Formula  Space group  Case  Theory  Remark  Surface energy [J/m²]  measured
cubic gallium arsenide  -  (110) surface, film thickness 12.1 Å  DFT (r2SCAN)  -  0.72  surface energy = 0.86 J/m² (zinc-blende, (110) face)
CoPt  Pmma  (001) surface, 4.6 Å film  DFT-PBEsol  -  2.05  -
WC-type MoN  P-6m2  (11-20) surface, 5.7 Å film  DFT (LDA)  doubtful: it includes the strain energy of another functional's geometry  2.43  -
orthorhombic ordered CuIn0.5Al1.5  #42  (110) surface, film thickness 8.6 Å  PET-OMat-S (machine-learned potential)  -  0.83  -
Li3Ga2  R-3m  (0001) surface, 9.2 Å film  DFT-PBEsol  -  1.89  -
monoclinic ordered Ga1.5Al0.5AsBi  #8  (010) surface, film thickness 8.6 Å  PET-MAD-S 1.6+D3(BJ) (machine-learned potential)  -  0.61  -
tetragonal CoCuAl  #107  (100) surface, film thickness 5.7 Å  MACE-MPA-0 (machine-learned potential)  -  1.97  -
hexagonal WP (tungsten phosphide)  #187  (11-20) surface, film thickness 6.4 Å  PW91  doubtful: it includes the strain energy of another functional's geometry  2.22  -
monoclinic Ga6P5As  #5  (100) surface, film thickness 11.8 Å  DFT-PBE  -  0.74  -
monoclinic ordered Hf0.5Ti0.5O2  #4  (001) surface, film thickness 10.1 Å  SevenNet-l3i5 (machine-learned potential)  -  2.11  -
orthorhombic BAl2P2As  #44  (100) surface, film thickness 9.2 Å  SCAN  doubtful: it includes the strain energy of another functional's geometry  0.99  -
PbCaH4  Pmn21  (100) surface, 9.0 Å film  DFT (r2SCAN)  -  0.27  -
zinc-blende GaP  F-43m  (110) surface, 9.6 Å film  vdW-DF-C09  doubtful: it includes the strain energy of another functional's geometry  1.04  surface energy = 1.5 J/m² (single crystal, (110) face, indentation bend fracture)
tetragonal CuAuSn  #139  (100) surface, film thickness 8.1 Å  DFT (r2SCAN)  doubtful: it includes the strain energy of another functional's geometry  0.84  -
monoclinic Ta6Mo  #12  (001) surface, film thickness 7.2 Å  DFT (r2SCAN)  doubtful: it includes the strain energy of another functional's geometry  2.98  -
rhombohedral ordered W0.25Mo0.75  #166  (0001) surface, film thickness 5.5 Å  DFT-PBE  -  3.19  -
orthorhombic ordered Ba0.2Sr0.8O  #71  (010) surface, film thickness 5.2 Å  rigid-ion Morse (force field)  -  0.57  -
tetragonal Cd2ZnS2Se  #119  (100) surface, film thickness 8.1 Å  PBEsol+D3  doubtful: it includes the strain energy of another functional's geometry  0.62  -
cubic Hf2RuNi  #225  (110) surface, film thickness 6.8 Å  SevenNet-l3i5 (machine-learned potential)  -  1.20  -
IrCoGeSi  P21  (100) surface, 14.1 Å film  PET-OMAD-S (machine-learned potential)  -  1.36  -
monoclinic GeCSi6  #8  (010) surface, film thickness 3.7 Å  DFT-PBE  -  0.91  -
orthorhombic TiVSi2  #71  (100) surface, film thickness 6.8 Å  RPBE  doubtful: it includes the strain energy of another functional's geometry  1.52  -
monoclinic CoNi2  #12  (100) surface, film thickness 6.0 Å  MEAM (force field)  -  1.70  -
rhombohedral Pb2PF  #166  (11-20) surface, film thickness 8.3 Å  DFT-PBEsol  doubtful: it includes the strain energy of another functional's geometry  0.43  -